DFT results

crystalline Hf₃VC₄ on an a-HfO₂ substrate, with 7 O/nm² at the interface
functional: DFT (r2SCAN)
remark: a learned potential made the glass; this method failed its lab check
effective work function: 3.722 eV

crystalline MoNb on an a-HfO₂ substrate, with 2 O/nm² at the interface
functional: DFT (r2SCAN)
remark: a learned potential made the glass; this method failed its lab check
effective work function: 3.962 eV